Computed values

Within HSE06 on r²SCAN geometries, an In atom (bonded to 6 O; to 5 O without the defect; 3.48 Å from the defect) at interstitial H (charge -1; as H on metal; nearest metals Zn at 1.7 Å, Zn at 1.7 Å, Zn at 2.6 Å, Zn at 2.7 Å and Zn at 3.0 Å) in amorphous phase of In-Ga-Zn-O with 2:1:3 cation stoichiometry (remark: such values missed their lab check, which had only other elements; a learned potential made the glass; usually not the lowest form at this charge; includes a lasting rearrangement of the glass; the sign means little, as η is near 1) is found to have a C_Q (e²qQ/h) of ¹¹⁵In of 181 MHz.

Within DFT (r2SCAN), an O atom (bonded to 1 In, 1 Ga and 1 Zn; to 1 In, 2 Ga and 1 Zn without the defect; 3.40 Å from the defect) at an O vacancy holding two H (charge +2; as one H on metal and a hydroxyl; the missing O was bonded to 2 Ga and 1 Zn; nearest metals Ga at 1.9 Å, Ga at 2.2 Å, Zn at 2.6 Å, Ga at 3.0 Å and Ga at 3.6 Å) in amorphous In-Ga-Zn oxide (In:Ga:Zn = 1:4:1) (remark: not checked against measurements; a learned potential made the glass; without the cell's charged background, about 0.2 eV higher per unit of positive charge; with the core hole its sign may differ) is found to have an initial-state O 1s binding energy relative to the average for oxygen in the defect-free film of -0.12 eV and an initial-state O 1s core-level shift (CLS) from the same atom's binding energy in the pristine structure of -0.04 eV.

Within HISS, the hydrogen-germanium pair (H_i–Ge_Si) in 4H-carborundum [P6_3mc, No. 186] (Si site with quasi-cubic stacking, spin magnetic moments of 0 μB in the +1 charge state and 1 μB in the 0 charge state, with the +1 state in a metastable atomic configuration) (remark: one charge is never the lowest (negative U); from an extrapolated curve; such values missed their lab check) is found to have a Franck–Condon shift d_FC in charge state 0, from the geometry of charge state +1 of 1.66 eV.

Within r²SCAN with semicore states, an O atom (bonded to 1 In and 2 Ga at 1.87 to 2.16 Å) in amorphous In-Ga-Zn oxide (In:Ga:Zn = 3:1:1) (defect-free, quenched sample 8) (remark: such values missed their lab check; a learned potential made the glass) is found to have a ¹⁷O quadrupole coupling constant (C_Q) of 5.19 MHz.